Computed values

According to DFT-r2SCAN, Ca4LuO10B3 (Cm) (remark: signs depend on the cell's orientation) has a piezoelectric strain coefficient (d11) of 0.9 pC/N, a piezoelectric strain coefficient (d12) of 3.2 pC/N, a piezoelectric strain coefficient (d13) of -3.2 pC/N, a piezoelectric strain coefficient (d15) of 4.0 pC/N, a piezoelectric strain coefficient (d24) of 6.0 pC/N and a piezoelectric strain coefficient (d26) of 9.0 pC/N.